Calculations on the etch step (*Ge)2(*GeH)GeBr + H2O(g) → (*Ge)2GeBr(OH) + *GeH2 (H2O breaking the Ge-Ge dimer bond) on hydrogen-passivated Ge(100)-2×1 surface with one hydrogen atom on each dimer atom (1.28 nm² cell) with r²SCAN+rVV10 yield a Ge-O distance at the transition state (a bond that the reaction forms) of 2.08 Å, a Ge-H distance at the transition state (a bond that the reaction forms) of 2.18 Å, a O-H distance at the transition state (a bond that the reaction breaks) of 1.01 Å and a Ge-Ge distance at the transition state (a bond that the reaction breaks) of 3.31 Å.